Calculated properties

At the HSE level, a (11-20) film of VTlF2 (about 10 Å thick (on the ordered crystal's own axes), with In for the outermost Tl) shows an E_vac − EF of 3.04 eV.
At the GGA-PBEsol level, the (0001) surface of RhPd3As8 (space group R-3) (3.5 Å film) shows an E_vac − EF of 4.83 eV.
At the HSE level, a (100)-oriented slab of Nb4SiBi2 (about 10 Å thick (on the ordered crystal's own axes)) shows an E_vac − EF of 4.33 eV.
At the HSE level, a LaCoGe3(100) slab (space group #107) (8.6 Å film) shows an E_vac − EF of 4.10 eV.
At the GGA-PBEsol level, a La2Co2Ge2N(010) slab (space group #12) (7.9 Å film) shows an E_vac − EF of 3.71 eV.
According to r²SCAN+SOC, a Na6MgSn2(010) slab (space group #12) (10.9 Å film) has an E_vac − EF of 3.26 eV.
According to GGA-PBEsol, a (101)-oriented slab of Hf3Zn2In (about 12 Å thick ({301} on the underlying tetragonal axes), with Al for the outermost Zn) has an E_vac − EF of 4.09 eV.
According to GGA-PBEsol, a Pt2B(010) slab (space group #70) (10.7 Å film) has an E_vac − EF of 5.43 eV.
According to TM, the (100) surface of AgAl3 (space group P4/nmm) (8.6 Å film) has an E_vac − EF of 4.09 eV.
According to HSE, an Ag5F6(010) slab (space group #12) (9.7 Å film) has an E_vac − EF of 6.19 eV.
At the GGA-PBEsol level, a ZrCoC(10-10) slab (space group #189) (5.1 Å film) shows an E_vac − EF of 3.29 eV.
At the GGA-PBEsol level, the (100) surface of Zr2AuC (space group Cmcm) (6.5 Å film) shows an E_vac − EF of 3.50 eV.
According to r²SCAN, a (001)-oriented slab of nickel monosilicide (NiSi) (about 11 Å thick, with Pt for the outermost Ni) has an E_vac − EF of 4.68 eV.
At the r²SCAN level, a VW3Cr4(110) slab (space group #123) (4.2 Å film) shows an E_vac − EF of 4.71 eV.
At the r²SCAN+D3(BJ) level, the (10-10) facet of cadmium carbodiimide (CdCN2) (space group #166) (4.1 Å film) shows an E_vac − EF of 5.37 eV.
At the r²SCAN+rVV10 level, a Mg5Pt6In(001) slab (space group #71) (18.8 Å film) shows an E_vac − EF of 4.32 eV.
At the r²SCAN level, a (100)-oriented slab of Ti3PdAl2 (about 10 Å thick ({110} on the underlying tetragonal axes)) shows an E_vac − EF of 4.06 eV.
According to HISS, a 2D sheet of GeSbTe3 has an E_vac − EF of 5.22 eV.
According to HSEsol, a VMo4GeSi2(101) slab (space group #140) (4.3 Å film) has an E_vac − EF of 4.51 eV.
At the HSE level, a MgIn3Sn2(010) slab (space group #65) (14.3 Å film) shows an E_vac − EF of 4.14 eV.
According to GGA-PBEsol, a (100)-oriented slab of Cr4Ru (about 10 Å thick ({210} on the underlying cubic axes), with W for the outermost Cr) has an E_vac − EF of 4.38 eV.
According to HSE, a Sc4O5(001) slab (space group #87) (8.6 Å film) has an E_vac − EF of 1.73 eV.
At the GGA-PBEsol level, a ZrW4Mo5(110) slab (space group #123) (6.7 Å film) shows an E_vac − EF of 4.74 eV.
According to LDA, a TaRuCoZn(110) slab (space group #216) (16.9 Å film) has an E_vac − EF of 4.91 eV.
According to HSE, a (10-10)-oriented slab of Hf2AlB6 (about 9 Å thick ({11-20} on the underlying hexagonal axes)) has an E_vac − EF of 4.34 eV.
According to r²SCAN+rVV10, a RuNi4(110) slab (space group #87) (11.9 Å film) has an E_vac − EF of 4.73 eV.
According to GGA-PBEsol, an YZrAs(100) slab (space group #129) (10.2 Å film) has an E_vac − EF of 3.58 eV.
At the GGA-PBEsol level, an Al2BP2As(100) slab (space group #119) (7.3 Å film) shows an E_vac − EF of 4.89 eV.
According to HSE, a Nb4VGa3(101) slab (space group #140) (8.9 Å film) has an E_vac − EF of 4.04 eV.
At the optB86b-vdW level, a SrRh2SiGe(110) slab (space group #129) (8.5 Å film) shows an E_vac − EF of 3.84 eV.
At the LDA level, a Pu2Pd2In(101) slab (space group #127) (3.5 Å film) (remark: not the ground state) shows an E_vac − EF of 3.27 eV.
At the LDA level, a PtAu2(10-11) slab (space group #164) (11.6 Å film) shows an E_vac − EF of 5.57 eV.